Compound & Symmetry & Method & Reflectivity for light of wavelength 450 nm [%] & Reflectivity for light of wavelength 550 nm [%] & Reflectivity for light of wavelength 633 nm [%] & Reflectivity for light of wavelength 650 nm [%] \\
\hline
Sr2Au4Ga3Ge & P-4m2 & r2SCAN meta-GGA & 64 & 68 & 68 & 68 \\
Sr2MgZn3In4 & P-4m2 & r2SCAN meta-GGA & 57 & 56 & 59 & 58 \\
rhombohedral intermetallic ScNi3Al9 & R32 & r2SCAN meta-GGA & 55 & 52 & 51 & 51 \\
orthorhombic lanthanum platinum aluminum silicide (La2Pt6AlSi) & Pmmn & r2SCAN meta-GGA & 49 & 52 & 55 & 55 \\
orthorhombic hafnium rhodium silicide (Hf3RhSi3) & Cmcm & r2SCAN meta-GGA & 47 & 48 & 49 & 49 \\
Cs2Ag2Br5 & P4/mmm & r2SCAN+rVV10 & 7 & 5 & 7 & 8 \\
rhombohedral platinum copper silicide (Pt2CuSi4) & R-3m & r2SCAN meta-GGA & 49 & 55 & 55 & 55 \\
orthorhombic calcium copper germanide (Ca3Cu4Ge4) & Immm & r2SCAN meta-GGA & 40 & 46 & 48 & 48 \\
RhPdSb4 & P21/c & r2SCAN meta-GGA & 58 & 61 & 59 & 59 \\
monoclinic intermetallic Zr2Ir4Zn3 & C2/m & r2SCAN meta-GGA & 50 & 53 & 54 & 54 \\
tetragonal intermetallic TiPd3Be2 & P4/mmm & r2SCAN meta-GGA & 50 & 53 & 59 & 60 \\
tetragonal intermetallic CaPtIn5 & P4/mmm & r2SCAN meta-GGA & 58 & 71 & 70 & 70 \\
orthorhombic intermetallic IrBe2 & Cmcm & r2SCAN meta-GGA & 46 & 46 & 47 & 48 \\
tetragonal intermetallic Sr2Au4ZnSn3 & P-4m2 & r2SCAN meta-GGA & 50 & 64 & 58 & 57 \\
Ba3Ca2Bi4 & C2/m & r2SCAN+rVV10 & 42 & 43 & 40 & 39 \\
orthorhombic intermetallic ZrCrMn & Imma & r2SCAN meta-GGA & 52 & 56 & 54 & 54 \\
monoclinic Ti6P2N & C2/m & r2SCAN meta-GGA & 51 & 54 & 54 & 54 \\
tetragonal intermetallic ZrCo3Al2 & P4/mmm & r2SCAN meta-GGA & 47 & 50 & 52 & 52 \\
orthorhombic intermetallic ZrZnIn & Cmmm & r2SCAN meta-GGA & 46 & 46 & 45 & 46 \\
orthorhombic intermetallic La2Ni2Zn & Cmmm & r2SCAN meta-GGA & 57 & 60 & 62 & 62 \\
ZnAlF6 & R-3 & r2SCAN meta-GGA & 0.0 & 5 & 12 & 14 \\
rhombohedral hafnium zirconium carbide (HfZrC2) & R-3m & r2SCAN meta-GGA & 39 & 43 & 46 & 46 \\
orthorhombic thorium aluminum carbide (Th2Al2C3) & Pnnm & r2SCAN meta-GGA & 48 & 48 & 47 & 47 \\
orthorhombic yttrium vanadium germanide (YV6Ge6) & Immm & r2SCAN meta-GGA & 43 & 45 & 47 & 48 \\
rhombohedral intermetallic Mg6Ga12Sn & R-3 & r2SCAN meta-GGA & 78 & 79 & 79 & 79 \\
tetragonal intermetallic Sc2Pd2Au & P4/mbm & r2SCAN meta-GGA & 44 & 43 & 49 & 49 \\
cubic intermetallic Pt2Zn11 & I-43m & r2SCAN meta-GGA & 67 & 65 & 67 & 67 \\
monoclinic NiTeSe & Cm & r2SCAN+rVV10 & 54 & 58 & 59 & 59 \\
tetragonal intermetallic Cr2CoIr & P4/mmm & r2SCAN meta-GGA & 63 & 60 & 56 & 56 \\
Mg2Rh3Ir3B4 & Pm & r2SCAN meta-GGA & 44 & 46 & 47 & 47 \\
tetragonal intermetallic Lu2CoGa8 & P4/mmm & r2SCAN meta-GGA & 62 & 63 & 63 & 63 \\
tetragonal intermetallic Nb2PtSn & P4/mmm & r2SCAN meta-GGA & 45 & 56 & 58 & 58 \\